First-principles data

DFT-r2SCAN predicts that a neutral vacancy on the Ni sublattice (site 3 of 4) in Ni9SbSn2 [I4/mmm] (48-atom cell) has a mean density of states in a window of roughly ±0.4 eV centred on E_F of 0.822 states/eV per atom. CHGNet 0.3.0 (machine-learned potential) predicts that the Au3Mg2Ti(101) surface [P4/mmm] (12.1 Å film) has a surface energy σ of 0.53 J m⁻². DFT-PBEsol gives N4Nb4Ta3VZr4 [I4mm] a formation energy from the elements of -0.93 eV per atom. DFT-r2SCAN gives Mn incorporated on the Ni sublattice in LaNiSc2 [P4/mmm] (1 in 8) a mean density of states in a window of roughly ±0.4 eV centred on E_F of 1.067 states/eV per atom. DFT-HSE06 predicts that a neutral vacancy on the O sublattice (4-fold site) in Cu2MoO5 [C2/m] (32-atom cell) has a computed energy of the lowest unoccupied state relative to the highest occupied state of 0.733 eV, a total magnetization of the cell of 6 μB and a largest local magnetic moment (spin contribution) of 0.738 μB. DFT-r2SCAN predicts that Bi substituting for Mg in MgO2 [Pa-3] (1 in 16) has a total magnetization of the cell of 1 μB and a largest local magnetic moment (spin contribution) of 0.457 μB. DFT-HSE06 predicts that AgAl2Ti [P4mm] has a mean density of states in a window of roughly ±0.4 eV centred on E_F of 0.407 states/eV per atom. mBEEF predicts that the La2Pd6Sn(10-11) surface [P-3m1] (15.4 Å film) has a workfunction of 2.90 eV. DFT-HSE06 gives the Nb5PtRu6(001) surface [Immm] (12.7 Å film) a computed band gap of 0.00 eV. DFT-PBEsol predicts that AlMn2Si [I4/mmm] has a mean density of states in a window of roughly ±0.2 eV centred on E_F of 0.550 states/eV per atom, a Fermi velocity averaged over the Fermi surface of 4.997 10⁵ m/s, a near-E_F spin polarization of -40.61 %, a Hill shear modulus of 88.10 GPa, an isotropic Young's modulus in the Voigt–Reuss–Hill (VRH) scheme of 226.5 GPa and a single-crystal elastic constant C11 of 271.2 GPa. DFT-HSE06 gives Se incorporated on the Te sublattice (next to 1 Cd and 3 Zn) in Cd2S3TeZn2 [P3m1] (1 in 6) (remark: doubtful: it includes the strain energy of another functional's geometry) a substitutional energy of -0.67 eV. r2SCAN+D3(BJ)-ATM predicts that F incorporated on the O sublattice (site 2 of 2) in 9R-barium ruthenium trioxide [R-3m] (1 in 18) has a mean density of states in a window of roughly ±0.4 eV centred on E_F of 0.544 states/eV per atom. DFT (LDA) predicts that Tl substituting for In (site 2 of 2) in Mg12RhIn3 [P4/mmm] (1 in 6) has a mean density of states in a window of roughly ±0.4 eV centred on E_F of 0.440 states/eV per atom. DFT-r2SCAN predicts that a neutral vacancy on the Sr sublattice in B2MnO6Sr [R-3] (40-atom cell) has a total magnetization of the cell of 10 μB and a largest local magnetic moment (spin contribution) of 2.728 μB. rVV10 predicts that S2Te4Zr3 [P3m1] has a bulk elastic modulus of 31 GPa. DFT-r2SCAN predicts that Pd incorporated on the Pt sublattice in AlCuPt [P-3m1] (1 in 12) has a substitutional energy of 0.36 eV.